First-principles data

Calculations on the protonolysis reaction SiH2Cl2(g) + CH3CH(CH3)OH(g) → SiHCl2OCH(CH3)2(g) + H2(g) with r2SCAN-D4//ωB97X-D3(BJ) (remark: the same calculation in ωB97M-V missed its lab check on activation energies) yield a singlet TS enthalpy relative to isolated reactants (T = 298 K) of 88.3 kJ/mol.

Calculations on the gas-phase abstraction InCl3 + H → InCl2 + HCl with ωB97M-V//ωB97X-D3(BJ) (remark: this method missed its lab check on activation energies) yield an enthalpy of activation at 298 K (doublet pathway, from separated reactants) of 3.1 kJ/mol.